Within r²SCAN+rVV10, the polar Pca2₁ phase of ZrO$_2$ with 6.25 cat.% Y and compensating vacancies on 1.56% of O sites ((111) film at +2% biaxial strain, one quasi-random Zr30Y2O63 cell, uniform polarization reversal with oxygen crossing the cation planes, through Pbcm) (remark: not checked against measurements) is found to have an energy barrier for polarization reversal of 148.7 meV per formula unit, a total energy change on polarization reversal with the dopant configuration frozen of -2.3 meV per formula unit, a spontaneous polarization P$_s$ (half the switched charge along c) of 70.7 μC/cm² and a projection of the spontaneous electric polarisation onto the film normal of 40.2 μC/cm².
the polar Pca2₁ phase of HfO$_2$ with 6.25 cat.% Pb and compensating vacancies on 3.12% of O sites (stress-free, one quasi-random Hf30Pb2O62 cell, uniform polarization reversal with oxygen crossing the cation planes, through Pbcm) was studied in r²SCAN+rVV10 (remark: not checked against measurements), where its energy barrier for polarization reversal equals 144.0 meV per formula unit, its total energy change on polarization reversal with the dopant configuration frozen equals 0.1 meV per formula unit and its spontaneous polarization P$_s$ (half the switched charge along c) equals 64.5 μC/cm².
wurtzite GaN co-doped with Zn on 2.08% of cation sites and O on 2.08% of anion sites (stress-free, one quasi-random Ga47ZnN47O cell, lowest unconstrained path found for polarization reversal in 48 formula units) was studied in HSE06 on r²SCAN+rVV10 geometries (remark: not checked against measurements), where its energy barrier for polarization reversal equals 109.3 meV per formula unit.
Ca- and Mo-codoped o-HfO$_2$ (Pca2₁), Ca at 6.25% and Mo at 6.25% of the cation sublattice (stress-free, one quasi-random Hf28Ca2Mo2O64 cell, lowest unconstrained path found for polarization reversal in 32 formula units) was studied in DFT-r2SCAN (remark: not checked against measurements; the saddle is unconfirmed), where its energy barrier for polarization reversal equals 22.7 meV per formula unit.
Within DFT-r2SCAN, aluminum- and silicon-doped Pca2_1 HfO$_2$ with the two dopants on 6.25% and 3.12% of the cation sites respectively and 1.56% of the O sites vacant for charge compensation (stress-free, one quasi-random Hf29Al2SiO63 cell, uniform polarization reversal with oxygen crossing the cation planes, through Pbcm) (remark: not checked against measurements) is found to have an energy barrier for polarization reversal of 202.2 meV per formula unit, a total energy change on polarization reversal with the dopant configuration frozen of 18.1 meV per formula unit and a spontaneous polarization P$_s$ (half the switched charge along c) of 83.0 μC/cm².
Within DFT-PBEsol, wurtzite AlN with 27.1% Sc on the cation sublattice ((0001) film at +1% biaxial strain, one quasi-random Al35Sc13N48 cell, lowest unconstrained path found for polarization reversal in 48 formula units) (remark: not checked against measurements) is found to have an energy barrier for polarization reversal of 62.0 meV per formula unit.
the polar Pca2₁ phase of Hf$_{0.5}$Zr$_{0.5}$O$_2$ with 6.25 cat.% Y and compensating vacancies on 1.56% of O sites (stress-free, one quasi-random Hf15Zr15Y2O63 cell, uniform polarization reversal with the polar and spacer layers swapping roles) was studied in DFT (LDA) (remark: not checked against measurements), where its energy barrier for polarization reversal equals 42.6 meV per formula unit, its total energy change on polarization reversal with the dopant configuration frozen equals 18.2 meV per formula unit and its spontaneous polarization P$_s$ (half the switched charge along c) equals 51.0 μC/cm².
the polar Pca2₁ phase of Hf$_{0.5}$Zr$_{0.5}$O$_2$ with 3.12 cat.% Ca and compensating vacancies on 1.56% of O sites ((111) film at -1% biaxial strain, one quasi-random Zr16Hf15CaO63 cell, uniform polarization reversal through the tetragonal structure) was studied in DFT-PBEsol (remark: not checked against measurements), where its energy barrier for polarization reversal equals 52.4 meV per formula unit, its total energy change on polarization reversal with the dopant configuration frozen equals 19.3 meV per formula unit and its spontaneous polarization P$_s$ (half the switched charge along c) equals 51.3 μC/cm².
Within DFT-r2SCAN, polar orthorhombic (Pca21) ZrO$_2$ with Ge on 6.25% of the cation sites ((111) film at -2% biaxial strain, one quasi-random Zr30Ge2O64 cell, uniform polarization reversal with the polar and spacer layers swapping roles) (remark: not checked against measurements; probably an upper bound) is found to have an energy barrier for polarization reversal of 3.9 meV per formula unit.
the polar Pca2₁ phase of Hf$_{0.5}$Zr$_{0.5}$O$_2$ with 6.25 cat.% Sc and compensating vacancies on 1.56% of O sites ((111) film at -1% biaxial strain, one quasi-random Hf15Zr15Sc2O63 cell, lowest unconstrained path found for polarization reversal in 32 formula units) was studied in r²SCAN+rVV10 (remark: not checked against measurements), where its energy barrier for polarization reversal equals 35.4 meV per formula unit.
the polar Pca2₁ phase of ZrO$_2$ with 3.12 cat.% Ba and compensating vacancies on 1.56% of O sites ((111) film at -1% biaxial strain, one quasi-random Zr31BaO63 cell, lowest unconstrained path found for polarization reversal in 32 formula units) was studied in r²SCAN+rVV10 (remark: not checked against measurements), where its energy barrier for polarization reversal equals 33.7 meV per formula unit.
Within HSE06 on r²SCAN+rVV10 geometries, wurtzite GaN with Sc on 41.7% of the cation sites, with the dopants confined to every second basal plane (stress-free, Ga28Sc20N48 cell, lowest unconstrained path found for polarization reversal in 48 formula units) (remark: not checked against measurements) is found to have an energy barrier for polarization reversal of 68.4 meV per formula unit.
wurtzite GaN with 8.33% Sc on the cation sublattice ((0001) film at -3% biaxial strain, one quasi-random Ga44Sc4N48 cell, uniform polarization reversal through the layered hexagonal structure) was studied in DFT-r2SCAN (remark: not checked against measurements), where its energy barrier for polarization reversal equals 630.7 meV per formula unit and its total energy change on polarization reversal with the dopant configuration frozen equals -0.1 meV per formula unit.
polar orthorhombic (Pca21) HfO$_2$ with Si on 6.25% of the cation sites ((001) film at -1% biaxial strain, one quasi-random Hf30Si2O64 cell, uniform polarization reversal with oxygen crossing the cation planes, through Pbcm) was studied in DFT-PBEsol (remark: not checked against measurements), where its energy barrier for polarization reversal equals 181.1 meV per formula unit, its total energy change on polarization reversal with the dopant configuration frozen equals 1.2 meV per formula unit and its spontaneous polarization P$_s$ (half the switched charge along c) equals 78.7 μC/cm².
Within r²SCAN+rVV10, Ge-doped wurtzite Al$_{0.67}$Sc$_{0.33}$N with Ge on 6.25% of cation sites and charge-compensating vacancies on 2.08% of cation sites (stress-free, one quasi-random Al28Sc16Ge3N48 cell, lowest unconstrained path found for polarization reversal in 48 formula units) (remark: not checked against measurements) is found to have an energy barrier for polarization reversal of 64.6 meV per formula unit.
polar orthorhombic ZrO$_2$ (space group Pca2_1) with 3.12% of the cations replaced by Y and 1.56% of the anions replaced by F (stress-free, one quasi-random Zr31YO63F cell, uniform polarization reversal with oxygen crossing the cation planes, through Pbcm) was studied in DFT-PBEsol (remark: not checked against measurements), where its energy barrier for polarization reversal equals 133.5 meV per formula unit, its total energy change on polarization reversal with the dopant configuration frozen equals -0.1 meV per formula unit and its spontaneous polarization P$_s$ (half the switched charge along c) equals 65.4 μC/cm².
Within DFT-PBEsol, wurtzite GaN with 2.08% B on the cation sublattice (stress-free, one quasi-random Ga47BN48 cell, lowest unconstrained path found for polarization reversal in 48 formula units) (remark: not checked against measurements) is found to have an energy barrier for polarization reversal of 112.9 meV per formula unit.
orthorhombic Pca21 HfO$_2$ in which Al takes 12.5% of the metal sites by filling one adjacent metal plane after another normal to the a axis and 3.12% of the O atoms are removed to balance the charge (stress-free, Hf28Al4O62 cell, uniform polarization reversal with oxygen crossing the cation planes, through Pbcm) was studied in HSE06 on r²SCAN+rVV10 geometries (remark: not checked against measurements), where its energy barrier for polarization reversal equals 220.0 meV per formula unit.
Within DFT-PBEsol, wurtzite AlN with a La cation site fraction of 25% and every dopant column along c fully occupied (stress-free, Al36La12N48 cell, lowest unconstrained path found for polarization reversal in 48 formula units) (remark: not checked against measurements) is found to have an energy barrier for polarization reversal of 64.4 meV per formula unit.
Within r²SCAN+rVV10, polar orthorhombic (Pca21) Hf0.5Zr0.5O2 with Ge on 6.25% of the cation sites ((111) film at -2% biaxial strain, one quasi-random Hf15Zr15Ge2O64 cell, lowest unconstrained path found for polarization reversal in 32 formula units) (remark: not checked against measurements; the path passes a structure below both polar states) is found to have an energy barrier for polarization reversal of 1.2 meV per formula unit.
polar orthorhombic (Pca21) ZrO$_2$ ((111) film at +3% biaxial strain, uniform polarization reversal with oxygen crossing the cation planes, through Pbcm) was studied in r²SCAN+rVV10 (remark: not checked against measurements), where its energy barrier for polarization reversal equals 162.8 meV per formula unit, its spontaneous polarization P$_s$ (half the switched charge along c) equals 74.7 μC/cm² and its projection of the spontaneous electric polarisation onto the film normal equals 42.1 μC/cm².
polar orthorhombic (Pca21) ZrO2 with Sr on 3.12% of the cation sites and compensating vacancies on 1.56% of the O sites ((001) film at +1% biaxial strain, one quasi-random Zr31SrO63 cell, lowest unconstrained path found for polarization reversal in 32 formula units) was studied in DFT-PBEsol (remark: not checked against measurements), where its energy barrier for polarization reversal equals 26.7 meV per formula unit.
polar orthorhombic (Pca2_1) Hf$_{0.5}$Zr$_{0.5}$O$_2$, Sc on 6.25% of cation sites, compensating O vacancies on 1.56% of O sites, uncompensated O vacancies on 1.56% of O sites (stress-free, one quasi-random Hf15Zr15Sc2O62 cell, uniform polarization reversal with oxygen crossing the cation planes, through Pbcm) was studied in r²SCAN+rVV10 (remark: not checked against measurements), where its energy barrier for polarization reversal equals 149.9 meV per formula unit, its total energy change on polarization reversal with the dopant configuration frozen equals 8.1 meV per formula unit and its spontaneous polarization P$_s$ (half the switched charge along c) equals 66.6 μC/cm².
wurtzite GaN with 16.7% La on the cation sublattice ((0001) film at -2% biaxial strain, one quasi-random Ga40La8N48 cell, uniform polarization reversal through the layered hexagonal structure) was studied in HSE06 on r²SCAN+rVV10 geometries (remark: not checked against measurements), where its energy barrier for polarization reversal equals 457.2 meV per formula unit.